At the GGA-PBE level, the (11-20) surface of SnGe [P63/mmc] (8.2 Å film) shows a density of states within about 0.2 eV of the Fermi level of 0.584 states/eV per atom.
At the WC level, the (10-10) surface of NbMo2 [P-3m1] (5.3 Å film) (remark: doubtful: the cells may differ in a second way, such as a distortion that only some of them made, so their differences needn't come from the stated change) shows a density of states within about 0.2 eV of the Fermi level of 1.129 states/eV per atom.
At the DFT-LDA level, a (001)-oriented slab of O2V (about 7 Å thick) shows a density of states within about 0.2 eV of the Fermi level of 0.544 states/eV per atom, a spin polarisation near the Fermi level of 63.91 % and a largest spin moment on one atom of 0.904 μB.
At the DFT-LDA level, a two-dimensional (2D) nanosheet of PdS5SeTa2 [Cm, #8] (2 layers) (remark: doubtful: the k-mesh, or the interpolation on it, may be too coarse) shows a density of states within about 0.2 eV of the Fermi level of 0.144 states/eV per atom.
At the WC level, a (111)-oriented slab of Ag3Ni (about 9 Å thick) (remark: doubtful) shows a density of states within about 0.2 eV of the Fermi level of 0.532 states/eV per atom.
According to GGA-PBEsol, CaLi2Si [P4/mmm, #123] (remark: doubtful) has a density of states within about 0.2 eV of the Fermi level of 0.693 states/eV per atom.
At the WC level, the (11-20) surface of ScVC2 [R-3m] (7.7 Å film) shows a density of states within about 0.2 eV of the Fermi level of 0.412 states/eV per atom.
At the GGA-PBE level, a (11-20)-oriented surface of CrNiTe2 [P-3m1, #164] (4.0 Å film) (remark: doubtful) shows a density of states within about 0.2 eV of the Fermi level of 0.449 states/eV per atom, a spin polarisation near the Fermi level of 66.26 % and a largest spin moment on one atom of 2.979 μB.
According to GGA-PBE, a (11-20)-oriented surface of Ge4NiRu [R-3m, #166] (4.1 Å film) has a density of states within about 0.2 eV of the Fermi level of 0.533 states/eV per atom.
At the GGA-PBE level, a (1 1 0)-oriented surface of L10 FePt [P4/mmm, #123] (7.6 Å film) shows a density of states within about 0.2 eV of the Fermi level of 1.030 states/eV per atom and a largest spin moment on one atom of 3.291 μB.
At the GGA-PBEsol level, a (1 0 1)-oriented surface of BNi2 [I4/mcm, #140] (4.8 Å film) (remark: doubtful) shows a density of states within about 0.2 eV of the Fermi level of 0.520 states/eV per atom.
At the GGA-PBEsol level, a (0001)-oriented surface of η-Ni3Ti [P63/mmc, #194] (18.7 Å film) (remark: doubtful) shows a density of states within about 0.2 eV of the Fermi level of 0.300 states/eV per atom.